First-principles data

According to PET-MAD-S 1.6 (machine-learned potential), Zn(Mg) (site 3 of 3) in monoclinic Mg5In (C2/m, no. 12) (1 out of 45) has a substitution energy E_sub of 0.1 eV.

According to r2SCAN, the (100) surface of IrCo5Ni (I4mm) (6.3 Å film) has an average DOS within approximately ±0.2 eV of the Fermi level of 0.931 states/eV per atom, a spin polarisation of the electronic states near the Fermi level of -54.64 % and a maximum local spin moment of 2.124 Bohr magnetons.

At the DD-r2SCANH level, orthorhombic ordered Sc0.5In0.25Al0.25N (Cmmm, no. 65) shows a computed width of the largest electronic gap close to EF of 2.155 eV and a computed gap between the highest occupied and lowest unoccupied levels of 2.155 eV.

According to WC, cubic MnAu2Ga (Fm-3m, no. 225) (remark: doubtful: it includes the strain energy of another functional's geometry) has a formation energy from the elements of -0.1 eV atom⁻¹.

At the SevenNet-l3i5 (machine-learned potential) level, As(P) (site 5 of 8) in monoclinic ordered In0.875Ga0.125P (Cm, no. 8) (1 out of 16) shows a substitution energy E_sub of -0.1 eV.

At the r2SCAN-L level, VNi2Si3 (P-4m2) shows an average DOS within approximately ±0.4 eV of the Fermi level of 0.635 states/eV per atom.

According to PBEsol, Li substituting for Pd (site 1 of 4) in CrPd9Ag2 (P4/mmm) (1 in 18) (remark: not the ground state) has an average DOS within approximately ±0.4 eV of the Fermi level of 1.003 states/eV per atom, a spin polarisation of the electronic states near the Fermi level of 20.15 %, a net spin magnetisation per cell of 5.488 Bohr magnetons and a maximum local spin moment of 2.672 Bohr magnetons.

At the r2SCAN level, Sc(Hf) in cubic HfRhCuAl (F-43m, no. 216) (1 out of 8) shows a lattice parameter a of 6.225 angstrom, a ⟨d⟩ from the doped site to its 8 NNs of 2.712 angstrom and a ΔV/V (per-atom volumes) of -0.066 %.

According to HSE06, the (11-20) surface of CaZnSi (P63/mmc) (8.4 Å film) (remark: doubtful: this k-mesh is coarse for a metal) has a CBM depth below vacuum of 3.1 eV.

According to r2SCAN, the trigonal Ba3FeSb2O6(10-10) surface (P-3m1, no. 164) (5.0 Å slab) (remark: not the ground state) has a surface energy γ of 0.7 J/m2.

According to HSE06, the (010) surface of Cu2ZnSiSSe3 (Cm) (11.5 Å film) has a computed smallest direct gap of 2.199 eV.

At the PBEsol level, monoclinic ordered HgSe0.2Te0.8 (Cm, no. 8) (remark: doubtful: it relaxed to a cell whose proportions differ from the given one's by over 8%) shows a B0 of 43 GPa.

At the PBEsol level, monoclinic ordered InZr0.5Ti0.5F5 (Cm, no. 8) shows a computed VBM–CBM gap of 1.6 eV.

At the MACE-MPA-0+D3(BJ) (machine-learned potential) level, Cd(In) (site 1 of 2) in trigonal ordered In0.5Ga0.5Se0.25Te0.75 (P3m1, no. 156) (1 out of 8) shows a substitution energy E_sub of 0.5 eV.

According to PBEsol+DMFT, hexagonal Cr3GaC2 (P63/mmc, no. 194) has a largest persistent d-electron local moment in the paramagnet of 0.723 Bohr magnetons and a largest equal-time local magnetic moment of any d shell of 2.058 Bohr magnetons.

According to PBEsol+DMFT, tetragonal Sc2ZrCo3 (P4/mmm, no. 123) has a largest persistent d-electron local moment in the paramagnet of 0.358 Bohr magnetons, a largest equal-time local magnetic moment of any d shell of 1.467 Bohr magnetons and a quasiparticle mass renormalization of 1.651.

At the MACE-MPA-0 (machine-learned potential) level, the rhombohedral Ta2NbCo9(0001) surface (R-3m, no. 166) (12.3 Å slab) shows a surface energy γ of 2.6 J/m2.

At the PBEsol level, orthorhombic BaLaSi2 (Cmcm, no. 63) shows a computed VBM–CBM gap of 0.0 eV.

At the PBEsol level, rhombohedral SnZrBr6 (R-3, no. 148) shows a volume of 31 Å³ per atom.

At the LDA level, Si(Sb) (site 2 of 4) in a sheet of ordered Sb2Se1.5Te1.5 (1 out of 8) (remark: doubtful: the moment doesn't fit the electron count, so bands are partly filled on this k-mesh) shows a computed gap between the highest occupied and lowest unoccupied levels of 0.000 eV.

According to rev-vdW-DF2, monoclinic ordered TiSe0.5S2.5 (Pm, no. 6) has a formation energy from the elements of -1.1 eV atom⁻¹.

According to PBEsol, tetragonal Ti4PtZn (P4/mmm, no. 123) has a volume of 16 Å³ per atom.

At the r2SCAN level, Hg(Zn) in monoclinic ordered Cd0.5Zn0.5Se0.5Te0.5 (Cc, no. 9) (1 out of 8) shows a lattice parameter a of 8.717 angstrom, a unit-cell parameter b of 8.713 angstrom, a c of 7.457 angstrom, a ⟨d⟩ from the doped site to its 4 NNs of 2.739 angstrom and a ΔV/V (per-atom volumes) of 1.533 %.

At the TM level, Cu(Zn)⁰ (next to 4 Ir and 8 Zn) in tetragonal Ir2CuZn5 (I4/mmm, no. 139) (supercell size: 32 atoms) shows an average DOS within approximately ±0.4 eV of the Fermi level of 0.325 states/eV per atom.